Q: What does HISS give for an O vacancy holding one H in amorphous In-Si-Zn oxide (In:Si:Zn = 3:1:2) (mean over sites) (remark: a learned potential made the glass; not checked against measurements; some of its traps are shallow in r2SCAN, and may ionise in a larger cell; at some sites another trap is over 1 eV lower)?
A: The charge-state transition level (1+/1−) under the CBM is -0.31 eV and the depth of the ε(+1/-1) transition level below the CBM, after any downhill hop at each charge is -0.47 eV.

Q: What does HSE06 hybrid DFT give for interstitial O in amorphous InGaZnO4 (cooled at 270 K/ps) (at a site where it rests at charge 0 as a peroxide ion, with O bonded to Zn at 2.00 Å, In at 2.09 Å, and O bonded to In at 2.12 Å, Zn at 2.27 Å, Zn at 2.32 Å) (remark: a learned potential made the glass; not checked against measurements, and a related check on crystals missed; the RPA puts such levels lower in energy; one site in one model; includes a lasting rearrangement of the glass)?
A: The charge-state transition level (0/2−) under the CBM is 1.29 eV.

Q: What does r2SCAN meta-GGA give for nitrogen substituting for oxygen in amorphous indium zinc oxide with In:Zn = 2:1 (at an O site with original Zn–O bonds of 1.94 and 2.03 Å and In–O bonds of 2.19 and 2.20 Å) (remark: a learned potential made the glass; not checked against measurements, and a related check on crystals missed; a single hole may be bound too weakly; one site in one model)?
A: The charge-state transition level (1+/0) under the CBM is 0.21 eV and the charge-state transition level (1+/0) referenced to the VBM is 0.63 eV.

Task: estimate the DD-RSH-CAM result for a Cl-on-O substitution in B-niobia (8f position, CN = 2 (Nb), average neighbour distance 1.94 Å) (remark: a lower state may be missing; this method missed its lab check).
Answer: charge-state transition level (1+/0) under the CBM 0.79 eV and charge-state transition level (0/1−) under the CBM 0.24 eV

Q: What does HSE06 hybrid DFT give for Zr on B's site in free-standing monolayer h-BN (remark: the electrons may not be bound; the conduction band edge is a weakly bound state; such values missed their lab check)?
A: The charge-state transition level (0/1−) under the CBM is 0.30 eV.

Task: estimate the HSE06 hybrid DFT result for interstitial O in amorphous In-Ga-Zn oxide (In:Ga:Zn = 3:1:1) (at a site where it rests at charge 0 as a peroxide ion, with O bonded to Zn at 1.97 Å, Ga at 2.04 Å, and O bonded to In at 2.09 Å, In at 2.19 Å) (remark: a learned potential made the glass; not checked against measurements, and a related check on crystals missed; a single hole may be bound too weakly; one site in one model; includes a lasting rearrangement of the glass).
Answer: charge-state transition level (0/1−) under the CBM -0.31 eV and charge-state transition level (1−/2−) referenced to the VBM 0.96 eV

Q: What does HSE06 hybrid DFT give for interstitial O in amorphous In-Ga-Zn oxide (In:Ga:Zn = 4:2:3) (at a site where it rests at charge 0 as a peroxide ion, with O bonded to Zn at 1.91 Å, In at 2.18 Å, and O bonded to In at 2.22 Å, In at 2.28 Å, In at 2.31 Å) (remark: a learned potential made the glass; not checked against measurements, and a related check on crystals missed; a single hole may be bound too weakly; one site in one model; a lower form of another sort isn't counted)?
A: The charge-state transition level (0/1−) under the CBM is 0.75 eV, the charge-state transition level (1−/2−) under the CBM is 1.41 eV, the charge-state transition level (0/1−) referenced to the VBM is 1.39 eV and the charge-state transition level (1−/2−) referenced to the VBM is 0.72 eV.

Q: What does HISS give for F_O in amorphous In-Ga-Zn-O (In:Ga:Zn = 1:1:2) (where the host O had one 1.82 Å bond to Ga and two bonds to Zn of 1.96 and 1.97 Å) (remark: a learned potential made the glass; not checked against measurements; one site in one model; includes a lasting rearrangement of the glass)?
A: The charge-state transition level (1+/1−) under the CBM is -0.70 eV.